Computed values

| Formula | Case | Method | Remark | Electronic energy of the doublet relative to the quartet [eV] |
|---|---|---|---|---|
| gaseous Co(tBu-dad) | name: (1,4-di-tert-butyl-1,4-diazabutadiene)cobalt | r2SCAN-D4//ωB97X-D3(BJ) | the doublet is spin-contaminated, so the true gap may differ much; a ground state's spin is unsure | 0.04 |
| gaseous PdCl2⁺ | quartet, cation of: palladium dichloride | r2SCAN-D4//ωB97X-D3(BJ) | the doublet is spin-contaminated, so the true gap may differ much | 0.34 |
| gaseous CoCl⁻ | quartet, anion of: cobalt monochloride | r2SCAN-D4//ωB97X-D3(BJ) | the doublet is spin-contaminated, so the true gap may differ much | 0.42 |
| gaseous WCl2Br2⁻ | quartet, anion of: dibromodichlorotungsten | ωB97M-V//ωB97X-D3(BJ) | the doublet is spin-contaminated, so the true gap may differ much | 0.31 |
| gaseous MoCl2Br2⁻ | quartet, anion of: dibromodichloromolybdenum | PBE0-D3(BJ)//ωB97X-D3(BJ) | the doublet is spin-contaminated, so the true gap may differ much | 0.50 |
| gaseous Mo(NtBu)H2⁻ | quartet, anion of: (tert-butylimido)dihydridomolybdenum | ωB97M-V//ωB97X-D3(BJ) | - | 0.22 |
| gaseous TaH2 | name: tantalum dihydride | ωB97M-V//ωB97X-D3(BJ) | the doublet is spin-contaminated, so the true gap may differ much; a ground state's spin is unsure | 0.12 |
| gaseous TaF⁺ | quartet, cation of: tantalum monofluoride | B2GP-PLYP-D3(BJ)//ωB97X-D3(BJ) | the doublet is spin-contaminated, so the true gap may differ much | 0.37 |
| gaseous B(CO) | name: carbonylboron | r2SCAN-D4//ωB97X-D3(BJ) | - | 0.62 |
| gaseous Ta(OMe)⁺ | quartet, cation of: methoxotantalum | B2GP-PLYP-D3(BJ)//ωB97X-D3(BJ) | the doublet is spin-contaminated, so the true gap may differ much; a ground state's spin is unsure | 0.13 |
| gaseous TiCpMe⁻ | quartet, anion of: (cyclopentadienyl)(methyl)titanium | B2GP-PLYP-D3(BJ)//ωB97X-D3(BJ) | the doublet is spin-contaminated, so the true gap may differ much; a ground state's spin is unsure; more diffuse functions might bind the anion more | 0.19 |
| gaseous NiO⁻ | quartet, anion of: nickel monoxide | B2GP-PLYP-D3(BJ)//ωB97X-D3(BJ) | the doublet is spin-contaminated, so the true gap may differ much; a ground state's spin is unsure | 0.35 |